With r²SCAN, we obtain for K4CuNiS4 [P-1] a ΔHf of -0.97 eV per atom.
Calculations on Co8Ta [I4/mmm] (spin polarisation off) with r²SCAN yield a mean atomic volume of 10.8 A^3/atom.
With GGA-PBE, we obtain for LuPtAu [F-43m] a ΔHf of -0.80 eV per atom.
Calculations on Fe2O5V [Cc] with r²SCAN+U yield a ρ_calc of 4.87 g/cm³ and an energy relative to the most stable decomposition products of 19 meV/atom.
With r²SCAN, we obtain for cubic rubidium manganese trichloride a current spin polarization along the optimal direction of 0.0 %, a maximal altermagnetic spin-splitting energy of 0.00 eV and an average altermagnetic spin splitting of 0.000 eV.
With r²SCAN, we obtain for CoCuKO3 [C2/c] a maximum magnetic moment on an individual atom of 1.57 Bohr magnetons, a μ0M of 0.00 T and an E(lowest non-FM order) − E(FM) of -23.4 meV per magnetic atom.
Calculations on F4LiMo [P21/c] with r²SCAN+U yield a mean atomic volume of 12.0 A^3/atom.
Calculations on AsLaS [Pnma] with r²SCAN yield a ΔHf of -1.90 eV per atom.
Calculations on B2O3 (boron oxide) [P21/m] with r²SCAN+rVV10 yield a magnetic moment of 0.00 μ_B/atom.
With r²SCAN+U, we obtain for Li2Mn2O12P3 [P21/c] (remark: the magnetic order is undecided) a magnetic moment of 0.00 μ_B/atom.
Calculations on Mn7O19Sr7 [P2/m] with r²SCAN+U yield a ρ_calc of 5.48 g/cm³ and an energy relative to the most stable decomposition products of 11 meV/atom.
Calculations on Ge2Li4N6Sr3 [C2/m] with HSEsol yield a ΔHf of -0.69 eV per atom.
With r²SCAN, we obtain for B2FeMn4P [I4/mcm] a theoretical Eg of 0.00 eV.
With GGA-PBE, we obtain for AsIrLa [I41md] (compare: mixture) a V_atom (PBE) of 22.39 A^3/atom and a PBE formation energy of -1.018 eV per atom.
Calculations on LuFeNi4 [F-43m] with r²SCAN yield a ρ_calc of 9.95 g/cm³, an energy relative to the most stable decomposition products of 92 meV/atom, a cohesive energy of 4.79 eV per atom and a density of states at the Fermi energy of 0.92 per eV per atom.
With HSE, we obtain for IrRhSn2Ta2 [I-42d] a theoretical minimum direct band gap of 1.67 eV.
Calculations on AgCl6Cs2Rh [Fm-3m] with HSE yield a theoretical Eg of 2.28 eV.
Calculations on ReOCl3 [P42/mnm] with r²SCAN+rVV10 yield a magnetic moment of 0.00 μ_B/atom.
Calculations on LiMn2Sb4Sr2 [P4mm] with r²SCAN yield a mean atomic volume of 26.4 A^3/atom.
Calculations on Sr2Pt2In [Immm] with r²SCAN yield a theoretical Eg of 0.00 eV.
With GGA-PBE, we obtain for DySF (dysprosium fluorosulfide) [Pnma] (remark: 4f moments left out) a magnetic moment of 0.00 μ_B/atom.
With HSE, we obtain for Li4Fe6O11 [C2] a theoretical minimum direct band gap of 4.28 eV and a ρ_calc of 3.61 g/cm³.
With r²SCAN, we obtain for As4Ba2RuV3 [C2/m] a magnetic moment of 0.00 μ_B/atom.
Calculations on Ca5SiAs2 [Ama2] with r²SCAN yield a magnetic moment of 0.00 μ_B/atom.
Calculations on AsCsMg [P4/nmm] with GGA-PBE yield a ρ_calc of 3.97 g/cm³, an energy relative to the most stable decomposition products of -131 meV/atom and a cohesive energy of 2.39 eV per atom.
Calculations on AlC4Sc2Ti [Immm] with r²SCAN yield a mean atomic volume of 11.0 A^3/atom.
Calculations on Tl2SnTe5 [I4/mcm] with r²SCAN yield a ρ_calc of 6.96 g/cm³, an energy relative to the most stable decomposition products of 5 meV/atom and a cohesive energy of 2.59 eV per atom. In the lab, it shows a density of 7.4 g/cm³ (tetragonal, X-ray density).
With GGA-PBE, we obtain for CaHMgP [P4/nmm] a ΔHf of -0.77 eV per atom.
With r²SCAN+D3, we obtain for Mg(ClO4)2·2H2O [C2/m] a magnetic moment of 0.00 μ_B/atom.
With r²SCAN+rVV10, we obtain for BaHfN2 [P4/nmm] a shear modulus of 45.4 GPa and a Young's modulus of 120 GPa.
Calculations on SrCuCrF7 [C2/c] with HSE yield a theoretical Eg of 4.36 eV.
Calculations on BaYMn2O6 [Pmma] with GGA-PBE yield a magnetic moment of 0.00 μ_B/atom.